PBEsol predicts that LiGaSe2 (I-42d) has a mh* (harmonic average over directions) of 0.431 m_0, a VRH shear modulus G of 16.43 GPa, an isotropic Young's modulus in the Voigt–Reuss–Hill (VRH) scheme of 43.26 GPa, a second-order elastic constant C11 of 54.53 GPa, a second-order elastic constant C12 of 26.76 GPa and a second-order elastic constant C13 of 34.96 GPa.

BEEF-vdW gives Cu2MgZnP4O14 (C2) (remark: doubtful: the gap is so narrow that the bands may be inverted) a mh* (harmonic average over directions) of 2.035 m_0.

BLYP gives Mg2Sn2GeO8 (C2) (remark: doubtful) a mh* (harmonic average over directions) of 2.780 m_0.

PBEsol gives monoclinic AuCuRb2Te2 (C2/m) a mh* (harmonic average over directions) of 0.325 m_0, a VRH shear modulus G of 4.13 GPa, an isotropic Young's modulus in the Voigt–Reuss–Hill (VRH) scheme of 11.24 GPa, a νH of 0.362 and a polycrystalline longitudinal elastic wave velocity vl of 1.949 km s⁻¹.